With r2SCAN, we obtain for scheelite-type KIO<sub>4</sub> (crystal structure from r2SCAN with D4 dispersion) an electronic permittivity of 2.68.
Calculations on GdIr<sub>2</sub> (Fd-3m) with vdW-DF2 yield a magnetic moment of 2.34 μB/atom. When it is measured, the saturation moment per atom is 2.28 μB (cubic Laves).